Relaxed structures from a DFT study of an O vacancy near the interface of orthorhombic HfO2(100) on amorphous SiO2

They can include metastable forms and reference structures, such as a clean host or a free molecule. Learned potentials proposed many of the starting structures, and made any amorphous part.

A reaction's end (H2Hf50O173Si37), relaxed in r2SCAN:
262
Lattice="11.2608 0 0 0.0512 11.2991 0 0 0 25.829" pbc="T T T"
O 11.152 10.237 0.032
O 6.696 1.085 0.132
O 2.866 6.021 0.176
O 4.928 7.645 0.218
O 9.262 1.914 0.302
O 0.331 6.77 0.327
O 7.229 8.851 0.264
O 4.847 4.147 0.42
O 2.441 10.922 0.391
Hf 2.399 1.851 0.946
Hf 1.081 4.96 0.949
Hf 9.066 4.124 0.951
Hf 3.537 9.292 1.076
Hf 11.242 8.587 1.183
Hf 6.796 10.698 1.248
Hf 4.612 5.878 1.294
Hf 10.418 0.622 1.438
Hf 5.871 2.797 1.35
Hf 8.19 7.39 1.398
O 8.749 10.711 1.742
O 4.216 1.602 1.785
O 10.857 3.691 1.843
O 6.552 6.188 1.868
O 1.843 8.427 1.886
O 7.665 3.327 2.417
O 2.011 3.404 2.428
O 5.308 10.062 2.393
O 0.942 1.1 2.46
O 9.884 7.91 2.548
O 8.855 5.594 2.57
O 4.144 7.887 2.64
O 6.461 1.023 2.711
O 3.213 5.576 2.67
O 10.99 10.2 2.672
O 0.714 6.111 2.948
O 5.284 3.996 3.033
O 7.472 8.632 2.992
O 3.009 10.678 3.039
O 9.76 1.621 3.122
Hf 4.589 0.523 3.601
Hf 0.257 2.848 3.612
Hf 7.026 5.105 3.638
Hf 2.407 7.308 3.61
Hf 9.231 9.668 3.706
Hf 7.91 1.816 4.011
Hf 3.409 4.065 4.016
Hf 10.259 6.287 4.01
Hf 5.623 8.569 3.956
Hf 1.252 10.845 3.982
O 3.462 1.963 4.461
O 10.286 4.221 4.517
O 5.786 6.502 4.47
O 1.228 8.752 4.497
O 8.044 11.057 4.513
O 0.491 1.299 5.041
O 7.259 3.564 5.049
O 9.516 8.085 5.041
O 5.027 10.324 5.016
O 2.719 5.816 5.117
O 1.655 3.547 5.21
O 8.421 5.813 5.195
O 3.909 8.06 5.235
O 6.127 1.304 5.283
O 10.66 10.35 5.252
O 4.635 4.255 5.719
O 0.147 6.511 5.73
O 6.899 8.794 5.683
O 2.425 11.048 5.736
O 9.103 2.017 5.767
Hf 2.278 1.805 6.273
Hf 9.056 4.08 6.279
Hf 4.542 6.334 6.261
Hf 0.056 8.609 6.259
Hf 6.811 10.864 6.259
Hf 10.312 0.635 6.612
Hf 5.826 2.876 6.642
Hf 1.342 5.124 6.649
Hf 8.071 7.407 6.579
Hf 3.615 9.644 6.604
O 6.385 6.202 7.097
O 1.897 8.506 7.116
O 8.633 10.774 7.132
O 4.095 1.73 7.176
O 10.882 3.948 7.168
O 0.827 1.142 7.64
O 9.85 7.934 7.622
O 5.378 10.207 7.641
O 7.601 3.428 7.698
O 3.137 5.642 7.683
O 8.739 5.666 7.816
O 4.249 7.945 7.835
O 10.983 10.182 7.818
O 6.487 1.159 7.902
O 1.977 3.381 7.899
O 0.752 6.238 8.346
O 7.481 8.511 8.327
O 9.734 1.725 8.436
O 5.23 3.937 8.408
O 3.04 10.767 8.38
Hf 4.726 0.628 8.916
Hf 0.177 2.883 8.937
Hf 6.909 5.207 8.892
Hf 2.484 7.413 8.866
Hf 9.158 9.711 8.864
Hf 10.152 6.413 9.166
Hf 1.191 10.812 9.161
Hf 7.881 1.913 9.309
Hf 3.402 4.065 9.307
Hf 5.659 8.664 9.279
O 1.183 8.748 9.628
O 5.639 6.566 9.666
O 10.272 4.338 9.821
O 8.101 11.184 9.831
O 3.504 1.942 9.957
O 0.557 1.245 10.222
O 2.696 5.825 10.23
O 9.558 8.149 10.21
O 5.099 10.43 10.242
O 7.26 3.707 10.374
O 8.368 5.964 10.379
O 10.624 10.37 10.369
O 6.117 1.465 10.548
O 3.848 8.179 10.517
O 1.6 3.528 10.553
O 6.945 8.896 10.939
O 4.615 4.294 11.021
O 11.262 6.565 11.012
O 9.056 2.177 11.138
O 2.196 10.823 11.1
Hf 4.409 6.393 11.429
Hf 0.143 8.652 11.412
Hf 2.229 1.572 11.462
Hf 8.989 4.259 11.475
Hf 6.72 10.92 11.586
Hf 10.033 0.471 11.717
Hf 1.164 5.203 11.828
Hf 8.214 7.56 11.833
Hf 5.877 3.042 12.046
O 6.346 6.353 12.126
O 1.823 8.271 12.291
Hf 3.354 9.535 12.311
O 8.483 10.956 12.442
O 10.794 3.894 12.464
O 2.958 5.749 12.786
O 9.881 8.282 12.848
O 3.483 0.818 12.892
O 6.103 1.241 13.043
O 8.774 5.808 12.96
O 11.035 10.442 13.006
O 1.856 3.086 13.139
O 5.255 10.295 13.066
Si 0.174 2.566 13.209
O 7.42 3.824 13.167
O 4.578 7.705 13.152
O 4.462 3.301 13.495
Si 6.072 7.208 13.544
O 7.279 8.236 13.539
Si 4.841 0.457 13.734
O 0.743 5.814 13.726
H 8.381 1.28 14.048
Si 10.356 9.341 14.013
Si 7.793 5.152 14.107
O 2.778 9.794 14.212
Si 3.077 3.377 14.296
Si 2.227 6.036 14.28
H 8.665 1.873 14.392
O 6.452 5.987 14.59
O 11.103 2.549 14.776
O 0.344 8.702 14.8
O 2.79 4.749 15.092
O 9.219 9.649 15.123
O 2.526 7.333 15.169
Si 1.919 8.843 15.177
O 4.824 0.654 15.356
O 2.846 2.23 15.417
O 8.68 4.959 15.44
O 0.45 0.234 15.983
Si 11.103 1.717 16.152
Si 4.118 1.791 16.311
O 9.491 7.344 16.37
O 5.04 3.138 16.469
O 9.554 1.525 16.593
Si 9.215 8.934 16.596
Si 9.404 5.758 16.664
O 1.842 9.421 16.71
O 10.804 5.002 16.982
O 7.5 3.056 17.219
Si 0.629 10.397 17.152
O 0.602 2.624 17.26
O 7.788 9.141 17.391
O 10.465 9.618 17.396
Si 6.042 3.567 17.669
O 3.706 1.362 17.828
Si 8.696 2.159 17.8
Si 11.08 3.802 18.053
O 6.104 5.142 18.075
O 8.64 5.572 18.063
O 0.977 11.227 18.502
O 8.019 0.966 18.644
O 9.723 3.099 18.641
Si 7.333 5.795 18.948
Si 7.074 8.903 18.858
O 5.574 2.747 18.981
O 5.462 9.062 19.154
Si 4.273 1.843 19.291
O 0.692 4.329 19.282
O 7.29 7.364 19.25
O 1.286 6.899 19.671
Si 8.43 0.09 19.932
O 7.807 9.927 19.875
Si 0.345 10.922 19.957
O 10.064 11.288 19.984
O 4.741 0.548 20.112
O 0.508 9.343 20.138
O 3.305 2.657 20.331
Si 1.171 5.424 20.335
O 7.47 5.053 20.371
O 3.076 8.751 20.383
Si 1.554 8.221 20.573
Si 4.686 8.792 20.576
O 2.637 5.088 20.895
O 0.994 0.472 21.121
O 7.983 0.884 21.242
O 5.09 4.348 21.154
O 5.171 7.43 21.316
Si 3.579 3.893 21.384
Si 6.588 4.618 21.649
O 0.189 5.497 21.63
Si 4.701 0.188 21.695
O 5.079 9.916 21.682
O 1.127 7.892 22.105
O 7.239 3.269 22.232
O 3.272 0.447 22.341
Si 7.247 1.675 22.403
Si 1.701 0.677 22.54
O 5.752 1.082 22.536
O 6.492 5.768 22.791
Si 0.466 6.579 22.812
Si 5.45 7.012 22.86
O 3.401 3.659 22.987
O 1.403 2.152 23.138
O 4.074 6.672 23.626
O 1.244 10.896 23.65
O 10.361 6.75 23.655
O 6.16 8.209 23.72
O 8.1 1.416 23.761
O 1.608 6.154 23.861
Si 2.533 2.859 24.107
Si 2.812 6.938 24.641
O 3.325 1.745 24.949
O 2.637 8.47 25.133
Si 10.14 6.435 25.245
Si 5.858 8.678 25.219
Si 1.142 11.077 25.235
Si 7.899 1.93 25.253
O 1.884 3.586 25.469
O 10.63 4.782 25.503
O 7.404 3.429 25.61
O 5.184 10.103 25.602
O 0.584 1.246 25.759
O 8.592 5.893 25.795
O 9.638 7.985 25.826

A reaction's end (H2Hf50O173Si37), relaxed in r2SCAN:
262
Lattice="11.2608 0 0 0.0512 11.2991 0 0 0 25.829" pbc="T T T"
O 9.639 7.979 -0.001
O 11.157 10.231 0.034
O 6.701 1.077 0.137
O 2.866 6.014 0.175
O 4.928 7.641 0.218
O 9.266 1.905 0.299
O 0.332 6.764 0.329
O 7.23 8.845 0.263
O 4.849 4.139 0.425
O 2.446 10.918 0.396
Hf 2.403 1.847 0.946
Hf 9.068 4.116 0.953
Hf 1.082 4.955 0.953
Hf 3.54 9.287 1.081
Hf 11.246 8.581 1.185
Hf 4.614 5.873 1.292
Hf 6.801 10.69 1.254
Hf 10.423 0.617 1.44
Hf 5.876 2.79 1.356
Hf 8.192 7.384 1.4
O 8.754 10.704 1.745
O 4.221 1.594 1.786
O 10.86 3.683 1.845
O 6.554 6.182 1.87
O 1.846 8.419 1.889
O 7.671 3.32 2.42
O 2.016 3.399 2.43
O 5.313 10.056 2.398
O 0.948 1.095 2.462
O 8.859 5.589 2.572
O 4.149 7.883 2.644
O 9.888 7.905 2.55
O 6.465 1.016 2.718
O 3.221 5.57 2.672
O 10.996 10.194 2.675
O 0.72 6.104 2.949
O 5.291 3.986 3.038
O 7.477 8.629 2.994
O 3.014 10.671 3.041
O 9.766 1.615 3.125
Hf 4.594 0.515 3.604
Hf 0.264 2.842 3.614
Hf 7.032 5.098 3.641
Hf 2.413 7.302 3.612
Hf 9.238 9.664 3.71
Hf 7.917 1.81 4.017
Hf 3.417 4.06 4.018
Hf 10.264 6.282 4.012
Hf 5.629 8.563 3.961
Hf 1.258 10.841 3.986
O 3.471 1.958 4.464
O 10.292 4.216 4.519
O 5.793 6.497 4.473
O 1.237 8.748 4.499
O 8.053 11.051 4.521
O 0.5 1.294 5.044
O 9.524 8.08 5.044
O 5.036 10.32 5.022
O 7.266 3.559 5.053
O 2.728 5.81 5.118
O 1.663 3.542 5.211
O 8.428 5.809 5.197
O 3.918 8.055 5.241
O 6.141 1.297 5.296
O 10.668 10.346 5.257
O 4.644 4.248 5.723
O 0.156 6.508 5.73
O 6.908 8.79 5.687
O 2.434 11.042 5.741
O 9.113 2.013 5.77
Hf 2.288 1.801 6.277
Hf 9.065 4.076 6.282
Hf 4.551 6.328 6.265
Hf 0.069 8.605 6.261
Hf 6.821 10.857 6.268
Hf 10.322 0.633 6.618
Hf 5.83 2.869 6.649
Hf 1.351 5.119 6.649
Hf 8.082 7.403 6.582
Hf 3.627 9.64 6.61
O 6.393 6.202 7.1
O 1.909 8.499 7.119
O 8.642 10.775 7.147
O 4.106 1.721 7.181
O 10.891 3.947 7.168
O 0.837 1.138 7.641
O 9.861 7.934 7.625
O 5.39 10.201 7.65
O 7.608 3.425 7.703
O 3.146 5.637 7.683
O 8.748 5.665 7.816
O 4.262 7.941 7.842
O 11.001 10.179 7.821
O 6.495 1.152 7.927
O 1.984 3.377 7.897
O 0.763 6.238 8.345
O 7.495 8.513 8.333
O 9.739 1.728 8.44
O 5.237 3.935 8.411
O 3.054 10.757 8.388
Hf 4.73 0.621 8.933
Hf 0.185 2.88 8.942
Hf 6.918 5.204 8.892
Hf 2.497 7.406 8.867
Hf 9.181 9.706 8.869
Hf 10.165 6.408 9.166
Hf 1.207 10.811 9.17
Hf 7.886 1.924 9.319
Hf 3.408 4.052 9.31
Hf 5.676 8.66 9.285
O 1.214 8.75 9.641
O 5.654 6.561 9.673
O 10.273 4.34 9.812
O 3.494 1.939 9.941
O 8.166 11.203 9.878
O 0.572 1.235 10.215
O 2.709 5.819 10.233
O 9.572 8.144 10.212
O 5.116 10.42 10.255
O 7.252 3.711 10.383
O 8.374 5.968 10.377
O 10.65 10.353 10.362
O 3.868 8.163 10.525
O 6.124 1.455 10.577
O 1.601 3.528 10.553
O 6.976 8.909 10.945
O 4.611 4.275 11.031
O 11.276 6.566 11.007
O 9.065 2.202 11.13
O 2.237 10.832 11.135
Hf 4.425 6.368 11.433
Hf 0.159 8.648 11.419
Hf 2.244 1.579 11.479
Hf 8.989 4.272 11.475
Hf 6.753 10.929 11.608
Hf 10.011 0.478 11.673
Hf 1.177 5.208 11.833
Hf 8.229 7.558 11.835
Hf 5.882 3.033 12.082
O 6.361 6.342 12.13
O 1.843 8.271 12.293
Hf 3.405 9.496 12.284
O 10.796 3.935 12.454
O 8.495 11.011 12.501
O 3.652 0.979 12.815
O 2.967 5.757 12.799
O 9.887 8.281 12.851
O 8.781 5.813 12.967
O 11.02 10.444 12.976
O 6.212 1.263 13.103
O 1.852 3.111 13.137
O 4.599 7.704 13.147
O 5.274 10.327 13.069
Si 0.148 2.579 13.167
O 7.452 3.812 13.178
O 4.498 3.384 13.544
Si 6.09 7.201 13.546
O 7.288 8.237 13.537
H 1.193 0.416 13.675
Si 4.913 0.5 13.736
O 0.742 5.85 13.719
H 1.794 0.7 14.008
Si 10.353 9.354 14.006
Si 7.81 5.145 14.115
O 2.832 9.794 14.19
Si 3.081 3.413 14.293
Si 2.221 6.059 14.285
O 6.469 5.984 14.595
O 11.039 2.529 14.726
O 0.363 8.743 14.781
O 2.76 4.769 15.107
O 9.224 9.651 15.127
O 2.53 7.358 15.171
Si 1.939 8.874 15.159
O 4.832 0.689 15.357
O 2.844 2.246 15.4
O 8.692 4.954 15.448
O 0.357 0.237 15.999
Si 11.019 1.727 16.117
Si 4.11 1.82 16.31
O 9.485 7.346 16.361
O 9.458 1.571 16.524
O 5 3.184 16.485
Si 9.212 8.933 16.599
Si 9.397 5.765 16.673
O 1.851 9.472 16.685
O 10.799 5.024 17.003
O 0.543 2.62 17.219
O 7.454 3.1 17.229
Si 0.612 10.404 17.154
O 7.786 9.139 17.397
O 10.468 9.595 17.407
Si 6.002 3.611 17.684
O 3.692 1.377 17.821
Si 8.646 2.182 17.774
Si 11.056 3.796 18.046
O 6.074 5.183 18.099
O 8.618 5.585 18.064
O 0.975 11.225 18.505
O 7.993 0.978 18.622
O 9.693 3.098 18.62
Si 7.064 8.91 18.862
O 5.544 2.776 18.99
Si 7.322 5.814 18.964
O 5.445 9.044 19.141
Si 4.254 1.853 19.289
O 0.677 4.295 19.284
O 7.306 7.381 19.283
O 1.242 6.88 19.66
Si 8.413 0.112 19.914
O 7.768 9.958 19.874
Si 0.328 10.916 19.953
O 10.045 11.283 19.95
O 4.735 0.554 20.098
O 0.49 9.336 20.133
O 3.285 2.656 20.335
Si 1.149 5.405 20.329
O 7.456 5.053 20.378
O 3.054 8.718 20.359
Si 1.528 8.203 20.558
Si 4.663 8.776 20.56
O 2.623 5.09 20.882
O 0.963 0.461 21.129
O 7.993 0.92 21.226
O 5.073 4.352 21.163
O 5.159 7.425 21.311
Si 3.562 3.896 21.383
O 0.179 5.474 21.633
Si 4.688 0.184 21.678
Si 6.572 4.62 21.656
O 5.042 9.908 21.662
O 1.109 7.875 22.093
O 7.214 3.272 22.246
O 3.26 0.459 22.322
Si 7.24 1.676 22.4
Si 1.689 0.673 22.539
O 5.753 1.059 22.522
O 6.482 5.773 22.796
Si 0.457 6.564 22.809
Si 5.44 7.017 22.858
O 3.377 3.664 22.986
O 1.388 2.146 23.141
O 4.065 6.677 23.625
O 10.355 6.737 23.655
O 6.149 8.216 23.715
O 1.252 10.888 23.653
O 8.091 1.411 23.758
O 1.603 6.152 23.86
Si 2.52 2.854 24.107
Si 2.804 6.935 24.643
O 3.319 1.74 24.944
O 2.631 8.466 25.139
Si 10.14 6.428 25.248
Si 5.857 8.676 25.22
Si 1.147 11.07 25.238
Si 7.9 1.922 25.253
O 1.88 3.58 25.472
O 10.631 4.776 25.506
O 7.407 3.421 25.614
O 5.184 10.1 25.608
O 0.588 1.239 25.762
O 8.592 5.886 25.798

A reaction's end (H2Hf50O173Si37), relaxed in r2SCAN:
262
Lattice="11.2608 0 0 0.0512 11.2991 0 0 0 25.829" pbc="T T T"
O 9.636 7.994 0.01
O 11.158 10.241 0.033
O 6.705 1.081 0.118
O 2.865 6.025 0.193
O 4.926 7.646 0.221
O 9.268 1.905 0.281
O 0.322 6.771 0.345
O 7.226 8.85 0.264
O 4.859 4.151 0.415
O 2.446 10.928 0.395
Hf 2.406 1.854 0.943
Hf 9.067 4.121 0.941
Hf 1.079 4.958 0.944
Hf 3.54 9.299 1.087
Hf 11.245 8.594 1.189
Hf 6.802 10.7 1.244
Hf 5.88 2.795 1.34
Hf 4.618 5.877 1.296
Hf 10.421 0.626 1.434
Hf 8.192 7.395 1.405
O 8.753 10.71 1.742
O 4.225 1.602 1.78
O 10.858 3.686 1.835
O 6.554 6.195 1.873
O 1.844 8.43 1.895
O 7.671 3.327 2.407
O 2.017 3.409 2.421
O 5.317 10.063 2.393
O 0.948 1.103 2.458
O 8.859 5.595 2.569
O 4.147 7.893 2.646
O 9.891 7.912 2.557
O 6.47 1.022 2.707
O 3.229 5.58 2.68
O 10.994 10.204 2.675
O 5.293 3.993 3.027
O 0.723 6.105 2.954
O 7.478 8.635 2.998
O 3.015 10.679 3.035
O 9.765 1.622 3.118
Hf 4.598 0.522 3.598
Hf 0.264 2.85 3.607
Hf 7.031 5.105 3.635
Hf 2.411 7.307 3.612
Hf 9.239 9.669 3.711
Hf 7.918 1.816 4.008
Hf 3.418 4.065 4.013
Hf 10.264 6.287 4.01
Hf 5.629 8.569 3.957
Hf 1.258 10.848 3.982
O 3.469 1.963 4.455
O 10.288 4.22 4.512
O 5.793 6.502 4.472
O 1.236 8.755 4.5
O 8.056 11.058 4.522
O 0.497 1.301 5.039
O 7.266 3.563 5.044
O 9.522 8.086 5.047
O 5.034 10.324 5.014
O 2.727 5.815 5.12
O 1.66 3.549 5.2
O 8.426 5.815 5.197
O 3.917 8.059 5.24
O 6.138 1.3 5.283
O 10.664 10.351 5.257
O 4.647 4.254 5.715
O 0.152 6.513 5.73
O 6.909 8.795 5.685
O 2.43 11.049 5.732
O 9.11 2.017 5.763
Hf 2.282 1.807 6.268
Hf 9.067 4.079 6.275
Hf 4.547 6.335 6.261
Hf 0.066 8.611 6.26
Hf 6.817 10.859 6.261
Hf 10.317 0.637 6.617
Hf 5.833 2.875 6.633
Hf 1.35 5.124 6.645
Hf 8.082 7.409 6.582
Hf 3.615 9.644 6.605
O 6.39 6.217 7.1
O 1.902 8.498 7.118
O 4.11 1.724 7.159
O 10.891 3.951 7.159
O 8.633 10.782 7.164
O 0.832 1.143 7.638
O 9.86 7.938 7.632
O 5.38 10.198 7.631
O 7.608 3.426 7.693
O 3.144 5.641 7.681
O 8.745 5.667 7.814
O 4.25 7.942 7.842
O 11 10.183 7.822
O 6.5 1.138 7.911
O 1.991 3.376 7.877
O 0.758 6.234 8.347
O 7.493 8.525 8.335
O 9.736 1.728 8.427
O 5.244 3.94 8.394
O 3.039 10.769 8.374
Hf 4.722 0.627 8.899
Hf 0.192 2.875 8.929
Hf 6.913 5.21 8.885
Hf 2.485 7.415 8.873
Hf 9.197 9.7 8.865
Hf 10.162 6.4 9.172
Hf 1.198 10.826 9.192
Hf 7.88 1.928 9.302
Hf 3.414 4.073 9.29
Hf 5.667 8.65 9.273
O 1.197 8.749 9.648
O 5.646 6.563 9.672
O 10.268 4.328 9.808
O 3.535 1.958 9.924
O 8.227 11.21 9.96
O 0.583 1.267 10.226
O 2.705 5.828 10.229
O 9.552 8.136 10.217
O 5.106 10.421 10.219
O 7.248 3.713 10.369
O 8.367 5.955 10.376
O 10.648 10.35 10.373
O 6.123 1.451 10.549
O 1.622 3.537 10.509
O 3.853 8.176 10.535
O 4.61 4.288 11.015
O 11.261 6.539 11.015
O 6.933 8.89 10.953
O 9.025 2.184 11.086
O 2.253 10.847 11.097
Hf 4.41 6.384 11.437
Hf 0.122 8.634 11.42
Hf 2.269 1.616 11.45
Hf 8.987 4.248 11.461
Hf 6.644 10.911 11.603
Hf 9.784 0.394 11.682
Hf 1.182 5.167 11.823
Hf 8.198 7.541 11.839
Hf 5.877 3.045 12.059
O 6.348 6.31 12.137
O 1.802 8.276 12.307
Hf 3.332 9.521 12.307
O 10.829 3.793 12.386
H 0.652 1.28 12.648
O 8.357 10.898 12.567
O 2.94 5.771 12.781
O 3.484 0.886 12.91
O 9.858 8.262 12.854
O 8.79 5.772 12.955
O 10.95 10.449 12.973
O 6.088 1.247 13.053
O 1.86 3.15 13.09
O 5.211 10.31 13.073
H 10.005 1.742 13.245
O 7.454 3.777 13.178
O 4.589 7.677 13.172
Si 0.1 2.552 13.302
O 4.472 3.344 13.498
Si 6.075 7.159 13.563
O 7.275 8.193 13.554
O 0.716 5.787 13.711
Si 4.822 0.479 13.753
Si 10.315 9.35 14.006
Si 7.82 5.112 14.114
O 2.764 9.809 14.21
Si 3.059 3.397 14.267
Si 2.194 6.037 14.274
O 6.473 5.936 14.599
O 0.322 8.739 14.784
O 0.123 2.628 14.886
O 2.781 4.763 15.084
O 9.19 9.628 15.136
O 2.483 7.341 15.154
Si 1.895 8.857 15.166
O 4.82 0.673 15.372
O 2.848 2.248 15.394
O 8.718 4.938 15.441
O 0.427 0.236 16.022
Si 11.15 1.742 16.202
Si 4.104 1.821 16.309
O 9.515 7.323 16.378
O 9.552 1.642 16.483
O 5.013 3.173 16.48
Si 9.209 8.908 16.604
Si 9.419 5.738 16.678
O 1.825 9.413 16.707
O 10.806 4.966 17.02
O 7.471 3.07 17.199
Si 0.615 10.38 17.169
O 0.603 2.577 17.39
O 7.782 9.102 17.399
O 10.451 9.604 17.409
Si 8.68 2.169 17.737
Si 6.024 3.586 17.675
O 3.684 1.387 17.823
Si 11.054 3.779 18.113
O 6.097 5.156 18.098
O 8.631 5.573 18.067
O 8.046 0.922 18.54
O 0.976 11.188 18.527
O 9.674 3.081 18.648
Si 7.065 8.894 18.867
O 5.571 2.749 18.983
Si 7.335 5.798 18.967
O 5.447 9.037 19.145
Si 4.26 1.853 19.286
O 7.302 7.365 19.293
O 0.633 4.315 19.355
O 1.242 6.894 19.69
Si 8.413 0.112 19.886
O 7.773 9.954 19.866
Si 0.323 10.913 19.977
O 10.044 11.291 19.988
O 4.725 0.55 20.098
O 0.468 9.335 20.187
O 3.299 2.67 20.329
O 7.474 5.044 20.385
Si 1.143 5.425 20.372
O 3.05 8.743 20.357
Si 1.533 8.217 20.585
Si 4.66 8.781 20.563
O 2.62 5.097 20.906
O 0.97 0.476 21.132
O 5.078 4.372 21.144
O 7.95 0.966 21.156
O 5.139 7.426 21.317
Si 3.572 3.905 21.382
Si 4.689 0.184 21.679
Si 6.573 4.629 21.657
O 0.176 5.499 21.673
O 5.048 9.91 21.664
O 1.15 7.885 22.129
O 3.265 0.461 22.329
O 7.198 3.281 22.265
Si 7.236 1.683 22.38
Si 1.695 0.683 22.541
O 5.755 1.056 22.523
O 6.479 5.783 22.794
Si 0.466 6.588 22.841
Si 5.432 7.021 22.861
O 3.403 3.663 22.986
O 1.401 2.158 23.141
O 4.062 6.677 23.636
O 8.1 1.406 23.732
O 10.358 6.778 23.672
O 6.142 8.222 23.716
O 1.251 10.899 23.653
O 1.599 6.152 23.894
Si 2.536 2.862 24.105
Si 2.808 6.943 24.659
O 3.329 1.748 24.946
O 2.629 8.475 25.148
Si 7.906 1.923 25.228
Si 5.853 8.681 25.221
Si 1.148 11.079 25.237
Si 10.136 6.443 25.256
O 1.889 3.589 25.467
O 10.629 4.787 25.496
O 7.414 3.423 25.593
O 5.18 10.106 25.607
O 0.591 1.249 25.759
O 8.59 5.898 25.8
